compound, space group, functional, remark, formation energy referenced to the P21/c phases of SiSSe and GeSSe [meV per atom]
triclinic Si3GeS4Se4, P1, N12, doubtful: it includes the strain energy of another functional's geometry, -0.371